DFT results

With r2SCAN, we obtain for a Ga atom (bonded to 4 O; 3.72 Å from the defect) at an O vacancy (charge 0; the missing O was bonded to 2 In and 1 Zn; nearest metals Zn at 1.7 Å, In at 1.8 Å, In at 2.3 Å, Ga at 3.2 Å and Ga at 3.2 Å) in amorphous InGaZnO4 (cooled at 270 K/ps) (remark: such values missed their lab check; a learned potential made the glass) a quadrupole coupling C_Q of ⁷¹Ga of 19.8 MHz and a field-gradient asymmetry η of 0.57.